Computed values

Calculations on VWC (P3m1) with DFT-PBEsol (remark: doubtful: it includes the strain energy of another functional's geometry) yield an E_f of -0.3 eV atom⁻¹.
Calculations on Al2NP (P3m1) with DFT (r2SCAN) yield an E_f of -0.8 eV atom⁻¹.
With DFT-PBE, we obtain for Nd₂Ni₃Al₅Pb₄ (Cmcm) an E_f of -0.2 eV atom⁻¹.
With DFT-PBE, we obtain for ordered CoNiSi₀.₅Ge₀.₅ (Pm) an E_f of -0.3 eV atom⁻¹.
With DFT-PBEsol, we obtain for ε1-Cu₃Ge (Pmmn) an E_f of 0.0 eV atom⁻¹.
Calculations on GeVCSn (P3m1) with rev-vdW-DF2 yield an E_f of 0.4 eV atom⁻¹.
With DFT-PBE, we obtain for Fe3Co2Ni (Cmmm) an E_f of 0.0 eV atom⁻¹.
With DFT (r2SCAN), we obtain for P₂TeO₈ (Pnnm) (relaxed from the Pnnm structure) (remark: doubtful: it includes the strain energy of another functional's geometry) an E_f of -1.7 eV atom⁻¹.
With PET-OMat-S (machine-learned potential), we obtain for PdPt2 (P63/mmc) an E_f of 0.1 eV atom⁻¹.
With DFT (LDA), we obtain for In₃AlGaN₂Sb₃ (Cm) (remark: doubtful: it includes the strain energy of another functional's geometry) an E_f of -0.1 eV atom⁻¹.
With DFT-PBE, we obtain for ordered Cd₀.₃₇₅Mg₀.₆₂₅S (P3m1) an E_f of -1.2 eV atom⁻¹.
With DFT-PBEsol, we obtain for Pd8Ge3Si (P-6m2) an E_f of -0.5 eV atom⁻¹.